Within r²SCAN, ordered Cd₀.₉₃₇₅Zn₀.₀₆₂₅SeS (space group R3) is found to have a cell volume per atom of 22.8 A^3/atom.
Ag₂Nb₃O₉ (space group P1) was studied in r²SCAN, where its cell volume per atom equals 12.6 A^3/atom.